Computed values

With r2SCAN, we obtain for Y2ScAu in No. 44 a Sc–Au nearest-neighbor distance of 2.79 Å and an Y–Au nearest-neighbor distance of 3.05 Å. Calculations on HfTaTc2 in No. 225 with r2SCAN yield an occupation n_5d per Hf atom of 3.0, a DOS-weighted average of E − EF over occupied Hf 5d states of -2.30 eV, an occupation n_5d per Ta atom of 3.8, a DOS-weighted average of E − EF over occupied Ta 5d states of -2.39 eV, an occupation n_4d per Tc atom of 6.2 and a DOS-weighted average of E − EF over occupied Tc 4d states of -2.07 eV. Calculations on Ba2YbCu3O7 in Pmmm with r2SCAN yield an occupation n_3d per Cu atom of 9.2, a DOS-weighted average of E − EF over occupied Cu 3d states of -2.79 eV, an occupation n_2p per O atom of 5.1 and a DOS-weighted average of E − EF over occupied O 2p states of -2.76 eV. Calculations on Sc2Ga3Al in No. 69 with r2SCAN yield a reflectance dip wavelength of 560 nm and a reflectance at the local minimum of the reflection spectrum of 50 %.